r2SCAN run on NiRhSe6 (space group #2) finished: largest spin magnetic moment in an atom-centered sphere = 0.17 μ_B
r2SCAN run on Fe2Pd6Sb (space group #69) finished: largest spin magnetic moment in an atom-centered sphere = 3.46 μ_B
r2SCAN run on Zr2CoSi2 (space group #12) finished: largest spin magnetic moment in an atom-centered sphere = 0.92 μ_B
r²SCAN+U run on YUO4 (space group R-3m) finished: largest spin magnetic moment in an atom-centered sphere = 0.86 μ_B
r²SCAN+rVV10 run on C8H4MnO4 (space group #13) finished: largest spin magnetic moment in an atom-centered sphere = 4.14 μ_B
r2SCAN run on BaRu2O6 (space group Pbam) finished: largest spin magnetic moment in an atom-centered sphere = 1.22 μ_B, relative energy of the lowest-lying non-altermagnetic spin structure (lowest altermagnet taken as zero) = -238 meV per magnetic atom
r²SCAN+rVV10 run on K3RuBr6 (space group #14) finished: largest spin magnetic moment in an atom-centered sphere = 0.79 μ_B, relative energy of the lowest-lying non-altermagnetic spin structure (lowest altermagnet taken as zero) = -1.0 meV per magnetic atom
r²SCAN+U+rVV10 run on Fr2NaMoCl6 (space group #225) finished: largest spin magnetic moment in an atom-centered sphere = 2.15 μ_B